r²SCAN+rVV10 gives Ca2Bi10O17 in No. 1 a frequency of ²⁰⁹Bi's highest NQR line of 136.0 MHz.